Crystal  System  Method  Remark  Result
a-SiO$_{2}$ with a surface OH coverage of 4.1 per nm²  tricarbonyl(trimethylenemethane)ruthenium adsorbed on a full inhibitor layer of (dimethylamino)trimethylsilane (bound by SiMe3(NMe2) + H* → SiC3H9* + C2H7N; 2.8 per nm²), 1.45 nm² of surface per supercell  transition-state theory on ωB97M-V//r²SCAN+rVV10  not checked against measurements; one patch of a glass that a learned potential made; the slab has a lower form; with estimated vibrations  log10 of the rate constant for non-dissociative desorption in s⁻¹ at 150 °C 11.8; log10 of the rate constant for non-dissociative desorption in s⁻¹ at 250 °C 12.9
bare Ru(0001)  tetrakis(ethylmethylamido)hafnium adsorbed on a full inhibitor layer of trimethoxy(propyl)silane (bound by Si(nPr)(OMe)3 → SiC6H15O3* + ½ H2; 1.9 per nm²), 1.57 nm² cell  transition-state theory on rev-vdW-DF2//r²SCAN+rVV10  not checked against measurements; with estimated vibrations  log10 of the rate constant for non-dissociative desorption in s⁻¹ at 150 °C 12.8